We ran r2SCAN on ZrO(SO4) (Cmcm, orthorhombic) (element: O) and found that its average O 1s screening shift is 2.71 eV.

We ran BEEF-vdW on calcium nitride (Ca6N) (P-3m1, trigonal) and found that its cell volume per atom is 33.9 Å³ per atom.

When SrGaSiH (P3m1, trigonal) is calculated with HSE06, the formation energy per atom is -0.46 eV per atom.

When langasite-type Ba3Ga3NbSi2O14 is calculated with r2SCAN, the dh is 0.0 pC/N, the maximum shear piezoelectric coefficient is 11.6 pC/N and the highest piezoelectric coupling k² for thickness-shear vibration is 5.0 %.

We ran r2SCAN+rVV10 on CsHfOF3 (Pmmm) and found that its theoretical density is 5.77 g/cm³, its formation energy ΔEcp relative to the most competing phases is 118 meV per atom and its cohesive energy per atom is 5.83 eV per atom.

When sodium aluminum silicide (NaAl2Si2) (P-3m1, trigonal) is calculated with isotropic Eliashberg theory in PBEsol, the superconducting transition temperature from isotropic Eliashberg theory is 0.6 K.

When La4Pt2Au (I-42d) is calculated with r2SCAN, harmonic, the lowest optical phonon frequency ω_opt(Γ) in r2SCAN (< 0 if imaginary) is -22 cm⁻¹, the r2SCAN wavenumber of the highest optical mode at Γ excluding the non-analytical term is 124 cm⁻¹, the r2SCAN frequency of the softest cell-doubling mode (imaginary shown as negative) is -9 cm⁻¹, the frequency of the leading phonon instability in r²SCAN (negative, 0 if no mode is unstable) is -22 cm⁻¹ and the phonon cutoff frequency from r2SCAN is 124 cm⁻¹.

We ran r2SCAN+rVV10 on the Ba-Ir compound BaIr (P63/mmc, hexagonal) and found that its theoretical density is 9.20 g/cm³, its cohesive energy per atom is 5.18 eV per atom and its density of states at the Fermi level is 0.42 per eV per atom.